First-principles data

N2H4 on the clean Ti-terminated TiN(111) surface, 1.08 intact molecules per nm² by rev-vdW-DF2 (remark: at best metastable, as a reacted form is lower in r2SCAN+rVV10) -> min. d(N–Ti), adsorbate N to surface Ti 2.23 Å